crystal, symmetry, method, theoretical smallest direct gap [eV]
Sr2SiO3(CO3), "P21, No. 4", hybrid DFT (HSE06), 6.86